Computed values

| Formula | Case | Theory | Remark | s-like net spin within the atom's PAW radius [electrons] | Spin-up minus spin-down p occupancy of the atom's PAW sphere [electrons] | d-projected spin population within the atomic PAW sphere [electrons] |
|---|---|---|---|---|---|---|
| a-InGaZnO4 (cooling rate 270 K/ps) | In atom (neighbours O at 2.02, 2.10, 2.13, 2.14 and 2.40 Å; nearest metal Zn at 2.90 Å; 2.48 Å from the defect) at an O vacancy (charge +1; the missing O was bonded to 2 In and 1 Zn; nearest metals Zn at 1.9 Å, In at 2.2 Å, In at 2.5 Å, Zn at 2.8 Å and Zn at 3.1 Å) | DFT (r2SCAN) | a learned potential made the glass; this form is never the stable one in HSE06 | 0.002 | 0.000 | 0.000 |